r2SCAN+rVV10 run on bare TiN(100), tris(methylcyclopentadienyl)yttrium adsorbed on a full inhibitor layer of butanethiol (bound by BuSH → C4H9S* + ½ H2; 5.6 per nm²), 1.78 nm² cell (remark: its electronic state is in doubt; the reference layer relaxed to a lower form) finished: d_min(Y_molecule–H_inhibitor) = 2.78 Å, h(Y) of the precursor above the uppermost heavy atom of the unperturbed layer = 3.5 Å, net Bader charge on the adsorbed molecule = 0.01 e